We ran DFT (PBEsol) on Pb4As in I4/mmm and found that its volume is 27.9 Å³ per atom.